DFT results

formula & case & functional & remark & result \\
\hline
Pca2₁ HfO2 with 12.5% Y on cation sites, compensated by vacancies on 3.12% of O sites & stress-free, one quasi-random Hf28Y4O62 cell, uniform polarization reversal with the polar and spacer layers swapping roles & LDA & not checked against measurements & ferroelectric switching barrier 46.4 meV per formula unit; energy of the switched state relative to the initial state, with the dopant sites unchanged 43.9 meV per formula unit; half of the polarisation reversal 2P_s along the c-axis 43.3 μC cm⁻² \\
the aqueous equilibrium [In(H2O)6]³⁺ + F⁻ ⇌ [InF(H2O)5]²⁺ + H2O & - & ωB97M-V/SMD//B3LYP-D4 with 12 explicit outer waters plus a DLPNO-CCSD(T) correction found without them & the same calculation in ωB97M-V/SMD missed its lab check; the method's mean absolute error on like measurements is 2.3 log units & common logarithm of the equilibrium binding constant at 25 °C 7.2 \\
2% biaxially tensile-strained free-standing ML 2H-WS2 containing one Cl_S defect & - & r²SCAN+rVV10 with spin–orbit coupling & depends on the cell's size; a carrier spreads over the cell; such values missed their lab check & donor level (+1/0) above Ev 0.96 eV; donor level (+1/0) below Ec 0.47 eV; charge-state transition energy E(+1/0) on the absolute vacuum scale -4.83 eV \\
clean (110) facet of W & reaction HfCp(NMe2)3 → C11H22HfN3* + H* (by C-H scission; HfCp(NMe2)3 = (cyclopentadienyl)tris(dimethylamido)hafnium) at a full inhibitor layer of methanesulfonic acid (bound by MeSO3H → CH3SO3* + ½ H2; 6.1 per nm²), 1.48 nm² cell & rev-vdW-DF2//r²SCAN+rVV10 & not checked against measurements; an inhibitor lifts off the surface, over an unknown barrier; an unconfirmed saddle; includes a rearrangement of the surface; the inhibitors move aside, over an unknown barrier & ETS relative to the separated reactants 0.64 eV; surface reaction barrier starting from the adsorbed state 1.37 eV; inhibitor-induced shift in transition-state energy (inhibited minus uninhibited surface, each at its best site) 3.31 eV \\